amorphous InGaZnO4, Zn atom (bonded to 4 O; 2.44 Å from the defect) at interstitial H (charge -1; as a hydroxyl; nearest metals Zn at 2.3 Å, In at 2.4 Å, Zn at 2.4 Å, Zn at 2.5 Å and Zn at 2.8 Å) by HSE06 on r²SCAN geometries (remark: such values missed their lab check; a learned potential made the glass; it may ionize in a larger cell; metals trap two of the electrons, and in HSE06 such forms are almost never as stable as charge +1; includes a lasting rearrangement of the glass) => quadrupole coupling C_Q of ⁶⁷Zn 23.9 MHz